Within HSE06 hybrid DFT, Ir3Zn in I4/mmm is found to have a computed band gap of 0.0 eV. Within r2SCAN meta-GGA, GaAl3N4 in #215 (at 20 gigapascals) is found to have a lowest optical phonon at the zone centre (negative if imaginary) of 264.1 cm⁻¹, a mean lattice thermal conductivity at 300 K of 187.7 W/(m K) and a mean lattice thermal conductivity at 300 K with a single isotope of each element of 201.9 W/(m K). HfTiSe2Te2 in P-3m1 was studied in r2SCAN+D3(BJ), where its lattice constant a equals 3.750 Å, its lattice constant c equals 12.74 Å, its density equals 6.845 g/cm³, its mean distance to the nearest neighbour equals 2.720 Å, its shortest distance from Hf to its first shell of neighbours equals 2.843 Å and its longest distance from Hf to its first shell of neighbours equals 2.843 Å. ZnGa2SnN4 in #82 was studied in r2SCAN meta-GGA (remark: without LO-TO splitting), where its highest zone-center phonon equals 666 cm⁻¹. NbRhIr2 in #123 was studied in DFT (PBEsol), where its bulk modulus equals 327 GPa. Within MACE-MPA-0+D3(BJ) (machine-learned potential), CdZn4S2Te3 in #160 ((10-10)-plane biaxial strain: +1.6%) is found to have a lowest optical phonon at the zone centre (negative if imaginary) of 26.03 cm⁻¹. Within r2SCAN+rVV10, TaMo4 in #166 is found to have a density of states within about 0.2 eV of the Fermi level of 0.451 states/eV per atom. NbMoN in #129 ((001)-plane biaxial strain: -1%) was studied in r2SCAN meta-GGA, where its strain normal to the (001) plane equals 0.660 %. BiSb3Se6 in Cm was studied in rVV10, where its lowest optical phonon at the zone centre (negative if imaginary) equals 41.06 cm⁻¹. Within OFR2, Nb4TeS in #74 (remark: doubtful: it includes the strain energy of another functional's geometry) is found to have an energy of mixing from Nb2Te and Nb2S in the P4/nmm structure of -9.369 meV/atom. Within SevenNet-l3i5 (machine-learned potential), YLaAl2O6 in #148 is found to have a volume of 14 Å³ per atom. MnNiCu2 in #139 (in the unit cell of MnPtCu2) was studied in vdW-DF-cx, where its magnetic moment equals 1.1 μB per atom. ZrTi2S5Se in Cm (on the lattice of ZrSn2S5Se) was studied in r2SCAN+rVV10 (remark: without LO-TO splitting), where its highest zone-center phonon equals 340 cm⁻¹. Ti2TaN3 in #139 was studied in r2SCAN meta-GGA, where its formation energy equals -1.7 eV per atom. Within mBEEF, Ga2C in #194 (remark: doubtful: it includes the strain energy of another functional's geometry) is found to have a formation energy of 0.5 eV per atom. Within PET-MAD-S 1.6 (machine-learned potential), Ba4PoTe3 in #221 (ε_biax = +2.4% in the (001) plane, all other strains zero) is found to have an energy relative to the unstrained cell of 11.81 meV/atom and a mean in-plane stress, positive in tension of 1.662 GPa. Ti2AlAg in #123 was studied in SG4, where its density of states within about 0.4 eV of the Fermi level equals 1.133 states/eV per atom, its highest zone-centre vibration of the computed cell equals 322.3 cm⁻¹ and its energy of mixing from TiAl and TiAg in the P4/mmm structure equals -7.438 meV/atom. AgAuSe in P21/m was studied in HLE16, where its computed band gap equals 2.6 eV. NaLi3TiS4 in P-43m was studied in GW (G₀W₀@HSE06), where its computed band gap equals 5.1 eV. Within optPBE-vdW, TaPd2 in #71 is found to have a density of states within about 0.2 eV of the Fermi level of 0.604 states/eV per atom, a mean Fermi velocity of 5.057 10⁵ m/s, a Drude plasma energy (mean over directions) of 5.273 eV and a resistivity times mean free path, ρλ (mean over directions) of 9.904 10⁻¹⁶ Ω m². Within PET-OMAD-S (machine-learned potential), HfReB2 in Amm2 is found to have a volume of 11 Å³ per atom. SrLa2SnO6 in #146 (in the unit cell of CaLa2SnO6) was studied in r2SCAN meta-GGA, where its mean distance to the nearest neighbour equals 2.131 Å and its mean distance from the Sr site to its 6 nearest neighbours equals 2.373 Å. Zr3Ti3Te4 in #38 was studied in HSE06+D3(BJ) (remark: doubtful), where its density of states within about 0.2 eV of the Fermi level equals 0.300 states/eV per atom. Within r2SCAN meta-GGA, YSc3O6 in #148 is found to have a mean electronic relative permittivity of 4.034, a long-wavelength refractive index (mean over directions) of 2.009 and a birefringence (extraordinary less ordinary index) of -0.121. Cu2AlInSeSTe2 in #1 was studied in mTASK, where its hole mass (harmonic mean over directions) equals 0.398 m_e. Within M08-SO, Ag2ZrCl6 in #148 (ε_biax = +2% in the (0001) plane, all other strains zero) is found to have a computed band gap of 7.0 eV. Ir4P4TeSe3 in #146 (in the unit cell of Ir4As4TeSe3) was studied in DFT (PBEsol), where its lowest optical phonon at the zone centre (negative if imaginary) equals 110.7 cm⁻¹. Within r2SCAN+rVV10, ZrMoS2Te2 in #156 is found to have a formation energy of -0.9 eV per atom. InAl3B2Sb6 in #156 was studied in r2SCAN+D4, where its formation energy equals 0.1 eV per atom. Within r2SCAN meta-GGA, HgYOSe in #5 (remark: doubtful) is found to have a volume of 22 Å³ per atom. Within r2SCAN meta-GGA, Cd3Be2S4Te in #160 is found to have a formation energy of -0.8 eV per atom. HfTaCu in #129 was studied in r2SCAN meta-GGA, where its density of states within about 0.2 eV of the Fermi level equals 1.148 states/eV per atom, its Drude plasma energy (mean over directions) equals 3.817 eV, its Drude plasma energy (in the basal plane) equals 4.279 eV, its resistivity times mean free path, ρλ (mean over directions) equals 10.39 10⁻¹⁶ Ω m², its resistivity times mean free path, ρλ (in the basal plane) equals 8.217 10⁻¹⁶ Ω m² and its resistivity times mean free path, ρλ (along c) equals 22.01 10⁻¹⁶ Ω m².